With r2SCAN meta-GGA, we obtain for a Si dangling bond (backed by two Si and one Ge, a model of the Pb1 centre) near the interface of SiO2 on Si0.5Ge0.5(001) strained to Si (1.0 Å into the Si0.5Ge0.5 from interface 1, total charge +1, reaction: Si-H + H in a bond of the channel → bare Si + H2) (remark: one path at one site in one model; the reactants have a lower arrangement; the same calculation in HSE06 missed its lab check) an activation barrier in the forward direction of 0.68 eV.
With PBEsol on rescaled r2SCAN geometries, we obtain for an interstitial H atom in CW2 [No. 162] (a further low-energy site, H surrounded by 6 W and 2 C, offset 2.10 Å from the closest undisplaced W position) (remark: not checked against measurements) an E − E_ref (no ZPE, ref. = most stable site in r2SCAN, with H adjacent to 6 W + 2 C) of 0.07 eV.
With r2SCAN+rVV10, we obtain for a free-standing TiO2(001) thin film (rutile, P42/mnm, 10 cation layers) (8 adsorbed H2O per face in a 2×2 cell (84 Å²)) (remark: not checked against measurements; sensitive to the arrangement of H) a size of the vacuum-level shift from one face to the other of 0.02 eV and an ionization potential change ΔI compared with the bare slab (bulk valence band top to vacuum level, both faces averaged) of 0.13 eV.
With B2GP-PLYP-D3(BJ)//ωB97X-D3(BJ), we obtain for gaseous Nb(NH2) (name: amidoniobium) (remark: not checked against measurements; spin-contaminated) a vertical electron affinity (VEA) of 0.49 eV, an adiabatic electron affinity of 0.51 eV and an anion VDE of 0.52 eV.
Calculations on a F-on-O substitution in corundum (Al2O3) (q = 0, S = 1/2, approximately C2 symmetry) with DD-PBE0 on HSE06 geometries (remark: this charge is never the stable one) yield a sum of Al atomic spin populations of 0.50 electrons, a sum of F atomic spin populations of 0.17 electrons and a sum of O atomic spin populations of 0.33 electrons.
With ωB97M-V/C-PCM//B3LYP-D4, we obtain for the aqueous-phase F⁻ attack that cleaves the Si–N bond of the SiN_x model cluster SiF3-N(SiH3)2 (microsolvated by 3 extra waters, 1 mol/L etchant, associative route) (remark: this method missed its lab check; no saddle was found, so a constrained structure stands in for it; in ωB97M-V/SMD it lies below a neighboring minimum, so is no barrier from that side) a Gibbs energy of activation Δ‡G for TS1 measured from the isolated reactants (formation of the Si-F bond, 25 °C) of 38.9 kJ/mol.
Calculations on the gas-phase electron-impact dissociative ionization GeH2(PH3) + e⁻ → H⁺ + GeH(PH3) + 2e⁻ with r2SCAN-D4//ωB97X-D3(BJ) (remark: not checked against measurements) yield a minimum energy thermochemically required for the reaction at 0 K of 16.43 eV.
With transition-state theory on r2SCAN+rVV10, we obtain for the reaction Cl* + H* → HCl(g) (recombinative desorption; both atoms leave one Ge atom) with both atoms from the first of two neighbouring top atoms that aren't dimerised (GeH-Cl and GeH-H) on otherwise H-covered Ge(001)-2×1 under −1.5% in-plane strain (A = 2.48 nm² per surface cell) (remark: this method missed its lab check on barriers) a log₁₀ of the first-order rate constant for barrier crossing at 300 °C, in s⁻¹ of -2.2, a log₁₀ of the first-order rate constant for barrier crossing at 400 °C, in s⁻¹ of 0.2 and a log₁₀ of the first-order rate constant for barrier crossing at 500 °C, in s⁻¹ of 1.9.
With PBEsol ΔSCF on r2SCAN+rVV10 geometries, we obtain for a C atom (in C8H8O2Ru; bonded to 2 H and 2 C; one of 2 alike) of reacted tricarbonyl(1,3-cyclohexadiene)ruthenium (split into C8H8O2Ru (on Mo and O) and CO (on Mo)) on Mo(110) surface with a 1/2 ML (2×1) oxygen overlayer in threefold sites (adsorbed at an areal density of 0.89/nm²) (remark: its lab check passed, but had no case like this; other products may be lower) a C 1s core-electron binding energy (CEBE) from EF on a scale anchored to one measured line of 284.38 eV.
With r2SCAN meta-GGA, we obtain for a Ga atom (bonded to 4 O at 1.83 to 1.89 Å) in non-crystalline InGaZnO4 (melt-quench model no. 5, without defects) (remark: such values missed their lab check; a learned potential made the glass; the sign means little, as η is near 1) a NQCC C_Q for Ga-71 of -15.1 MHz and an electric field gradient asymmetry parameter of 0.93.
Calculations on the reaction SiH2Cl* + H* → SiH2* + HCl(g) (elimination from an adsorbed fragment; the group's Cl leaves with the other site's H) at an atom of a step's edge and the lower terrace's nearest (C-SiH2Cl and Si-H) on otherwise H-passivated 4H-SiC(0001) surface with bilayer-high steps (A = 2.62 nm² per surface cell) with transition-state theory on HSE06-D3(BJ)//r2SCAN+rVV10 (remark: not checked against measurements; the reference surface relaxed to a lower form) yield a log₁₀ of the first-order rate constant for barrier crossing at 1100 °C, in s⁻¹ of 5.1, a log₁₀ of the first-order rate constant for barrier crossing at 1350 °C, in s⁻¹ of 6.5 and a log₁₀ of the first-order rate constant for barrier crossing at 1600 °C, in s⁻¹ of 7.5.
With PBEsol ΔSCF on r2SCAN+rVV10 geometries, we obtain for a Cl atom (in Cl3Si; bonded to Si; one of 2 alike) of reacted SiCl4 (split into Cl3Si (on Al and N) and Cl (on Al)) on bare AlN(10-10) (coverage 1.08 per nm²) (remark: not checked against measurements; other products may be lower) a Cl 2p3/2 CLS vs. Si-bonded Cl in gas-phase SiCl4 of -1.80 eV.
With a mean-field microkinetic model on r2SCAN+rVV10//rev-vdW-DF2 (worse than guessing on published processes), we obtain for thermally activated (plasma-free) ALD of CoAl on CoAl(110) exposing both Al and Co, half-cycles in the order Co2(CO)8, Al(C2H5)3 (doses: 10 Pa for 2 s then 100 Pa for 10 s, with 5 s purges) (remark: this model missed its lab check; growth from the precursor alone may be false; the model has no sink for the precursor's carbon, so any that stays limits growth; the slab's lower magnetic state isn't used; unlimited, CVD-like growth from an endless supply of gas, off the film's composition, with solid C favoured) a net number of Al atoms deposited per unit area per cycle at 200 °C of 0.71 atoms/nm², a net number of Co atoms deposited per unit area per cycle at 200 °C of 250 atoms/nm², a net number of Al atoms deposited per unit area per cycle at 300 °C of 180 atoms/nm², a net number of Co atoms deposited per unit area per cycle at 300 °C of 27000 atoms/nm², a net number of Al atoms deposited per unit area per cycle at 400 °C of 8400 atoms/nm² and a net number of Co atoms deposited per unit area per cycle at 400 °C of 160000 atoms/nm².
With HSE06 hybrid DFT, we obtain for near-interface N vacancy in Si4O5N2/Si(001) (a-Si4O5N2 side, 1.0 Å from interface 2, site with 3 Si nearest neighbors) (remark: one site in one model; the defect moves or rebonds away from this site) a total spin moment in charge state +1 of 0.00 μB and a nearest Si–Si spacing across the vacancy for q = +1 of 2.85 Å.
With r2SCAN-D4//ωB97X-D3(BJ), we obtain for dissociative electron capture by gaseous CoHF to give CoF⁻ and atomic hydrogen (remark: not checked against measurements) a minimum energy thermochemically required for the reaction at 0 K of 1.32 eV.
With PBE0-D3(BJ), we obtain for gaseous V(O)H3 a molecular dipole moment of 1.90 D, a highest occupied molecular orbital (HOMO) energy of -9.47 eV, a calculated HOMO/LUMO gap, ΔEH-L of 6.14 eV, a zero-point energy (ZPE) of 59.8 kJ/mol, a standard absolute molar entropy, 298 K of 247 J/(mol K) and a harmonic ν̃ of the most intense IR band of 1868 cm-1.